rev-vdW-DF2 gives the reaction Si3H8* → SiH3SiH2SiH2* + H* on Si-terminated C49-TiSi2(021) (axes a < c < b) (remark: the barrier may be too low, as DFT didn't follow the whole path) a Si-H distance in the transition state (breaking bond) of 2.09 Å, a magnitude of the transition state's imaginary frequency (rigid slab) of 325 cm-1, a net Bader charge on the adsorbate in the transition state of -0.92 e and a zero-point correction to the forward barrier of -0.08 eV.
rev-vdW-DF2 gives the splitting of adsorbed SiHBr into adsorbed SiBr and one hydrogen adatom on the silicon-terminated (10-11) plane of hexagonal MoSi2 a Si-H distance in the transition state (breaking bond) of 1.97 Å, a magnitude of the transition state's imaginary frequency (rigid slab) of 179 cm-1, a net Bader charge on the adsorbate in the transition state of -0.28 e and a zero-point correction to the forward barrier of -0.08 eV.
rev-vdW-DF2 gives the reaction cyclo[C(CH2CH3)(SiH2)CHCHCHCH]* → cyclo[C(CH2CH3)(SiH)CHCHCHCH]* + H* on Ni-terminated δ-Ni2Si(100) (axes b < a < c) a Si-H distance in the transition state (breaking bond) of 2.16 Å, a magnitude of the transition state's imaginary frequency (rigid slab) of 480 cm-1, a net Bader charge on the adsorbate in the transition state of -0.07 e and a zero-point correction to the forward barrier of -0.06 eV.
rev-vdW-DF2 gives the H-transfer step from adsorbed SiHF to the Mo(111) surface, SiHF* → SiF* + H* a Si-H distance in the transition state (breaking bond) of 1.81 Å, a magnitude of the transition state's imaginary frequency (rigid slab) of 463 cm-1, a net Bader charge on the adsorbate in the transition state of -0.80 e and a zero-point correction to the forward barrier of -0.05 eV.
rev-vdW-DF2 gives the elementary step *SiH2F2 → *SiHF2 + *H on the Ni/Si-terminated (010) facet of NiSi in the cell setting with b < a < c a Si-H distance in the transition state (breaking bond) of 2.26 Å, a magnitude of the transition state's imaginary frequency (rigid slab) of 448 cm-1, a net Bader charge on the adsorbate in the transition state of -0.09 e and a zero-point correction to the forward barrier of -0.06 eV.
rev-vdW-DF2 gives splitting of chemisorbed SiHCl into adsorbed SiCl and a hydrogen adatom on Si-terminated WSi2(112) with the tetragonal structure (remark: the barrier may be too low, as DFT didn't follow the whole path) a Si-H distance in the transition state (breaking bond) of 2.00 Å, a magnitude of the transition state's imaginary frequency (rigid slab) of 388 cm-1, a net Bader charge on the adsorbate in the transition state of -0.33 e and a zero-point correction to the forward barrier of -0.05 eV.
rev-vdW-DF2 predicts that SiH3I* → SiH2I* + H* on the Si-terminated TaSi2(10-12) surface (remark: it probably has a faster way to split; the saddle is mainly another motion than the bond's breaking) has a Si-H distance in the transition state (breaking bond) of 1.51 Å, a magnitude of the transition state's imaginary frequency (rigid slab) of 12 cm-1, a net Bader charge on the adsorbate in the transition state of -0.02 e and a zero-point correction to the forward barrier of -0.01 eV.